Calculations on AgHfF$_{5}$ in I$\bar{4}$ (gap: HSE06, wavelength: 589, thickness: 500) with PBEsol with independent particles and HSE06's gap yield an independent-particle electronic dielectric constant of 2.19.